First-principles data

SiH3(NMe2) adsorbed on fluorinated monoclinic ZrO2(001), with 7.5 bridging F per nm², coverage 0.93 × 10¹⁴ cm⁻², molecular state by r2SCAN+rVV10 => distortion energy of the surface on adsorption 0.29 eV, adsorbate deformation energy 0.35 eV, interaction term of the adsorption energy, with adsorbate and surface in their deformed geometries -1.89 eV, non-local van der Waals contribution to the adsorption energy -0.43 eV
amorphous Ga-Zn mixed oxide with a molar Ga-to-Zn ratio of 1:1, Zn atom (bonded to 4 O; 3.74 Å from the defect) at an O vacancy (charge 0; the missing O was bonded to 1 Ga and 2 Zn; nearest metals Zn at 1.4 Å, Ga at 1.7 Å, Zn at 1.9 Å, Ga at 3.1 Å and Ga at 3.4 Å) by HSE06 on r2SCAN geometries (remark: such values missed their lab check; a learned potential made the glass) => ⁶⁷Zn NQCC (C_Q) 39.0 MHz
α-cristobalite SiO2(101) with 4.9 single silanols per nm², band of the Si-O stretch of OH bonded to Si (mixed with the bend of OH bonded to Si; motion of the slab's own bonds; the lower in wavenumber of 2 such; one mode per cell) at the reacting site after the step O-MoCl4* + N2H4 → O-MoCl3(NHNH2)* + HCl (earlier: MoCl5 binds at O-H and loses Cl as HCl), 1.6 nm² cell by DFT-PBEsol (remark: not checked against measurements; the product may have lower forms) => IIR per cell (E ⊥ surface) 44 km/mol
interstitial O in amorphous InGaZnO4 (cooled at 270 K/ps), at a site where it rests at charge 0 as a peroxide ion, with O bonded to In at 2.15 Å, In at 2.21 Å, Zn at 2.36 Å, and O bonded to Zn at 1.99 Å, Zn at 2.12 Å, Fermi level at the conduction band minimum, against ½O2 by DD-PBE0 (remark: a learned potential made the glass; not checked against measurements, and a related check on crystals missed; one site in one model) => energy of formation for charge state 0 0.72 eV, energy of formation for charge state -2 -1.90 eV
hydrogen-terminated germanium (110) with one Ge-H bond per top-layer atom, etch step (*Ge)(*GeH)GeCl2 + HCl(g) → (*GeH)GeCl3 + *GeH (HCl breaking the Ge-Ge back bond; once the site has reacted with 1 HCl), in-plane cell area of 1.36 nm² by r2SCAN+rVV10 (remark: the group breaks off before the etchant binds) => Ge-Cl distance at the transition state (a bond that the reaction forms) 3.31 Å, Ge-H distance at the transition state (a bond that the reaction forms) 2.48 Å, scissile Cl–H bond length in the transition structure 1.32 angstrom, scissile Ge–Ge bond length in the transition-state geometry 4.22 angstrom
amorphous In-Ga-Zn oxide (In:Ga:Zn = 2:1:2), In atom (bonded to 6 O; 2.65 Å from the defect) at interstitial H (charge +1; as a hydroxyl; nearest metals Zn at 2.5 Å, Zn at 2.5 Å, Ga at 2.5 Å, In at 2.7 Å and In at 3.2 Å) by DFT-r2SCAN (remark: such values missed their lab check, which had only other elements; a learned potential made the glass) => C_Q(¹¹⁵In) -129 MHz, quadrupole asymmetry parameter η 0.83
*(CH3)3CNH2 → *CH3C(CH2)(CH3)NH2 + *H on Ir(111) predosed with chlorine to 6.8 atoms nm⁻², A = 1.03 nm² by rev-vdW-DF2 (remark: this method missed its lab check on clean surfaces' barriers) => activation barrier relative to the adsorbed reactant 0.63 eV, change in apparent activation energy relative to the clean surface, both measured from the gas phase 0.16 eV
baddeleyite-type HfO2, Al_Hf–Sc_Hf center, charge -1, spin 1/2, about C1 symmetry, nucleus: O with 1 Al at 1.87 Å, 1 Hf at 2.12 Å and 1 Sc at 2.76 Å, with the most spin by r2SCAN on HSE06 geometries (remark: this charge is never the stable one; in a test radical the isotropic part was over 25% off the all-electron value) => isotropic ¹⁷O hyperfine constant A_iso -85.6 MHz, uniaxial hyperfine constant b of the oxygen-17 nucleus (A∥ = a + 2b) -92.7 MHz
GaN, Ag_i defect, charge +2, spin 1/2, about Cs symmetry, nucleus: Ga with 4 N at 1.94 to 1.96 Å, 2.68 Å from the atom with the most spin by DD-PBE0 on HSE06 geometries (remark: the isotropic part lacks core polarization) => Fermi contact term for ⁶⁹Ga -19.6 MHz, dipolar hyperfine coupling T(⁶⁹Ga) (A∥ = A_iso + 2T) 0.34 MHz
amorphous Ga-Zn mixed oxide with a molar Ga-to-Zn ratio of 1:5, O atom (bonded to 4 Zn; 2.97 Å from the defect) at an O vacancy (charge +2; the missing O was bonded to 1 Ga and 2 Zn; nearest metals Ga at 1.8 Å, Zn at 2.1 Å, Zn at 2.5 Å, Zn at 3.2 Å and Zn at 3.6 Å) by HSE06 on r2SCAN geometries (remark: such values missed their lab check; a learned potential made the glass) => nuclear quadrupole coupling constant C_Q of ¹⁷O 3.79 MHz
the reaction RuCl2(CO)3* → RuCl2(CO)2* + CO* on Al-terminated RuAl(100) precovered with 14.9 Al per nm², 1.07 nm² cell by harmonic transition-state theory on r2SCAN+rVV10//rev-vdW-DF2 (remark: the same calculation in rev-vdW-DF2 missed its lab check on clean surfaces' barriers; it may split as it lands; the layer is metastable; only an estimate, as no saddle converged; may be too fast, as any rise to the separated fragments isn't counted; further bonds break past the saddle) => log10 k_fwd (s⁻¹) at 200 °C 2.2, log10 k_fwd (s⁻¹) at 300 °C 4.1, log10 k_fwd (s⁻¹) at 400 °C 5.4
first-order saddle point for water cleavage of the Ge-O bond of Ge(SiH3)3-OH (a cluster model of SiGe) in the aqueous phase, 3 further explicit waters, in pure water, direct path with no adduct; at this point: Ge-O forms, Ge-O breaks and 4 H transfers by B3LYP-D4/C-PCM => d(Ge–O) for the bond to the leaving group 2.301 angstrom, magnitude of the imaginary frequency ν‡ 203 1/cm, forming Ge–O bond distance 2.152 angstrom, angle θ between the incipient bond and the bond to the leaving group (LG) 170 °
uncovered (111) face of palladium, C atom (bonded to 3 H and Si; one of 3 alike) of intact adsorbed SiMe3(NMe2), coverage 0.95 × 10¹⁴ cm⁻² by PBEsol ΔSCF on r2SCAN+rVV10 geometries (remark: its lab check passed, but had no case like this) => C 1s core-level binding energy relative to EF (calibrated against one experimental peak) 283.63 eV
a Ga dangling bond (backed by two Sb and one O) near the interface of Al2O3 on Ga-terminated GaSb(001), 0.2 Å into the GaSb from interface 1, the upper cation-terminated (001) face of GaSb against Al2O3, total charge 0, reaction: Ga• + H2O → Ga-OH + H by r2SCAN+rVV10 (remark: one path at one site in one model; more than one step, with one saddle converged; the released atom ends up bonded, not free; not checked against measurements) => ΔETS vs. DB⁰ + H2O(g) 0.28 eV
MgO(100) slab, bare before O was replaced by 2 F at 5.7 per nm², recoil ejection of Mg from the surface, kick along the outward normal to Mg, 1 Mg-O and 4 Mg-F bonds to the surface, 0.16 Å below the highest atom, 1.41 nm² cell at 0 K by RPBE on r2SCAN geometries (remark: not checked against measurements) => ΔE for removal of neutral Mg to infinity (all atoms frozen) 10.08 eV
Ru diffusion along the coincidence interface of Ir(111) with Ti-terminated TiN(111), matched at 16:13 surface cells, rotated by 13.9°, TiN strained by 0.8% and 0.8% by DFT-r2SCAN (remark: this method missed its lab check; an idealized interface; metastable, as the host can rebuild around the defect) => Em(Ru_Ir–V_Ir) along [-101] 2.89 eV, Em(Ru_Ir–V_Ir) along [1-21] 2.89 eV
Ti2AlN in P63/mmc, cleavage on the (10-10) plane, MAX-phase structure, a corrugated cut whose sides interlock by 0.86 Å, with Al outermost on both sides by DFT-r2SCAN (remark: this cut was chosen for its relaxed work, and a flat one may break fewer bonds) => cohesive stress at a rigid separation of 0.15 Å 17.7 GPa, cohesive stress at a rigid separation of 0.3 Å 26.8 GPa, cohesive stress at a rigid separation of 0.45 Å 30.1 GPa, cohesive stress at a rigid separation of 0.5 Å 30.3 GPa, cohesive stress at a rigid separation of 0.6 Å 29.6 GPa, cohesive stress at a rigid separation of 0.8 Å 25.8 GPa
AlCo in Pm-3m, #221, (110) surface plane, slab thickness 16.0 Å, 1×1 surface unit cell, geometry optimized, interplanar distance at the cut 1.99 Å, mixed Co/Al termination on both faces, Co at depth 0.18 Å from the uppermost atom by DFT-r2SCAN => atomic displacement along the outward surface normal from the bulk-truncated position -0.08 angstrom, in-plane displacement from the bulk position 0.00 angstrom, net Bader charge -1.86 e, shortest cobalt-aluminum distance 2.365 angstrom
AlN, C_N–Ga_Al center, charge +1, spin 1, about C1 symmetry, nucleus: Ga with 3 N at 1.90 to 1.94 Å and 1 C at 2.00 Å, part of the defect, 2.0 Å from the atom with the most spin by DFT-HSE06 (remark: the isotropic part lacks core polarization) => Fermi contact term for ⁶⁹Ga -81.0 MHz, dipolar hyperfine coupling T(⁶⁹Ga) (A∥ = A_iso + 2T) 10.5 MHz
4H-CSi, C_Si–F_C center, hexagonal Si site plus cubic (k) C site, M(q = +1) = 0 μ_B, M(q = 0) = 1 μ_B by DD-r2SCAN (remark: may be a broken-symmetry spin state; the carrier changes its orbital on the way; one vibration describes it poorly; from an extrapolated curve; such barriers missed their lab check, and real ones can be far lower) => classical hole capture barrier at charge 0 from the configuration coordinate diagram 0.57 eV
amorphous Ga-Zn mixed oxide with a molar Ga-to-Zn ratio of 5:1, O atom (bonded to 3 Ga; 2.18 Å from the defect) at an O vacancy holding one H (charge +1; as H on metal; the missing O was bonded to 3 Ga; nearest metals Ga at 1.6 Å, Ga at 1.9 Å, Ga at 2.3 Å, Ga at 3.2 Å and Ga at 3.6 Å) by DFT-r2SCAN (remark: such values missed their lab check; a learned potential made the glass; includes a lasting rearrangement of the glass) => nuclear quadrupole coupling constant C_Q of ¹⁷O 5.44 MHz, quadrupole asymmetry parameter η 0.43
gaseous SiCl3(NSi2H6), name: trichloro(disilylamino)silane by G0W0@ωB97X-D3(BJ)//ωB97X-D3(BJ) => BE of occupied level 1 (levels counted from the highest, degeneracies grouped) 10.6 eV, BE of occupied level 2 (levels counted from the highest, degeneracies grouped) 11.9 eV, BE of occupied level 3 (levels counted from the highest, degeneracies grouped) 12.1 eV, BE of occupied level 4 (levels counted from the highest, degeneracies grouped) 12.7 eV, BE of occupied level 5 (levels counted from the highest, degeneracies grouped) 12.8 eV, BE of occupied level 6 (levels counted from the highest, degeneracies grouped) 13.1 eV
reaction of the silicon oxynitride model cluster Si(OSiH3)3-NHSiH3 with aqueous H2PO4⁻ to break the Si–N bond, microsolvated by 3 extra waters, 1 mol/L etchant, associative route by r2SCAN-D4/SMD//B3LYP-D4 (remark: this method missed its lab check) => ΔGRC relative to isolated reactants (T = 25 °C) 25.5 kJ/mol, Gibbs free energy of the first transition state (Si-O bond formation) relative to the separated reactants at 25 °C 42.9 kJ/mol, ΔG(INT1, adduct) at 25 °C relative to separated reactants 32.0 kJ/mol, TS2 free energy vs. free reactants (2 H transfers, 25 °C) 54.3 kJ/mol, ΔG of the second intermediate vs. separated reactants (adduct, 25 °C) 11.8 kJ/mol, ΔG‡ for Si-N bond cleavage via TS3 measured from the separated reactants at 25 °C 22.8 kJ/mol
Si0.75Ge0.25(001)/SiO2 interface with Si0.75Ge0.25 pseudomorphically strained to Si, Si dangling bond (backed by two Si and one Ge, a model of the Pb1 centre) near the interface, 1.0 Å into the Si0.75Ge0.25 from interface 1, total charge 0, reaction: Si• + H2S → Si-SH + H by r2SCAN+rVV10 (remark: one path at one site in one model; an end point may not be fully relaxed; the end is hardly a minimum; not checked against measurements) => energy of the final state with respect to the neutral dangling bond plus free H2S 1.42 eV